Computed values

| Crystal | System | Theory | Remark | Result |
|---|---|---|---|---|
| adsorbate-free Cu (111) facet | surface Cu atom (bonded to 9 Cu, and to Br of the adsorbate; level with the adsorbate-free surface's top heavy atom; one of 4 alike) beside intact adsorbed HfBr4, coverage 1.14 per nm² | RPBE ΔSCF on r2SCAN+rVV10 geometries | its lab check passed, but had no case like this | core-level Cu 2p3/2 binding energy (from the Fermi level, calibrated to one measured line) 932.62 eV; core-level Cu 2p3/2 binding-energy shift (relative to the substrate's own line) -0.19 eV |
| the reaction CO2* → CO* + O* on Ru(0001) | - | RPBE//rev-vdW-DF2 | the reactant is unbound in this method, so this means little | activation barrier from the adsorbed reactant 0.18 eV |
| gas-phase diatomic SH dissociating to S + H | - | B2GP-PLYP-D3(BJ)//ωB97X-D3(BJ) | not checked against measurements | bond dissociation energy at 0 K 3.53 eV |
| amorphous SiO₂ surface bearing 4.1 OH groups per nm² | reaction Ru(tmm)(CO)3 → Ru(tmm)(CO)2* + CO (Ru(tmm)(CO)3 = tricarbonyl(trimethylenemethane)ruthenium) at a full inhibitor layer of tris(dimethylamino)(methyl)silane (bound by SiMe(NMe2)3 + H* → SiC5H15N2* + C2H7N; 1.4 per nm²), 1.45 nm² cell | ωB97M-V//r2SCAN+rVV10 | not checked against measurements; one patch of a glass that a learned potential made; the slab has a lower form | transition-state energy (relative to the separated reactants) 1.02 eV; activation barrier (from the adsorbed state) 1.71 eV; shift of the transition-state energy by the inhibitor (inhibited less uninhibited surface, each at its best site) 0.18 eV; reaction energy (from the separated reactants to the adsorbed products) 0.84 eV; reaction energy (from the separated reactants to the separated products) 0.65 eV |
| In-Ga-O in the amorphous phase (In:Ga at. ratio 1:1) | O atom (bonded to 3 In and 1 Ga; 2.54 Å from the defect) at an O vacancy holding one H (charge +1; as H on metal; the missing O was bonded to 1 In and 3 Ga; nearest metals Ga at 1.8 Å, In at 2.0 Å, Ga at 2.5 Å, Ga at 2.7 Å and Ga at 3.0 Å) | r²SCAN | not checked against measurements; a learned potential made the glass; without the cell's charged background, about 0.2 eV higher per unit of positive charge; with the core hole its sign may differ | initial-state O 1s binding-energy shift (relative to its element's mean in the defect-free film) 0.50 eV; initial-state O 1s binding-energy shift (relative to the same atom without the defect) 0.26 eV |
| wurtzite AlN with Be on 8.33% of the cation sites and Zr on 8.33% of the cation sites | stress-free, one quasi-random Al40Be4Zr4N48 cell | r²SCAN | the same calculation in r2SCAN+rVV10 missed its lab check | optical permittivity perpendicular to c 4.60; optical permittivity along c 4.86 |
| intermediate in the aqueous cleavage of the Si-N bond of Si(NHSiH3)3-NH2 (a cluster model of silicon nitride) by HF with acetic acid | 3 further explicit waters, etchant at 1 mol/L, its parts already together, associative path; at this point: adduct | B3LYP-D4/C-PCM | - | Si-N distance (bond to the leaving group) 1.972 Å; Si-F distance (new bond) 1.745 Å; angle between the new bond and the bond to the leaving group 179 degrees |
| the reaction Al(N(CH3)2)2(Me-amd)* → Al(N(CH3)2)(Me-amd)* + N(CH3)2* on Al-terminated RuAl(100) | Me-amd: N,N'-dimethylacetamidinate | optB88-vdW//rev-vdW-DF2 | the same calculation in rev-vdW-DF2 missed its lab check | activation barrier from the adsorbed reactant 0.97 eV; energy of the transition state relative to the gas-phase reactant -2.03 eV |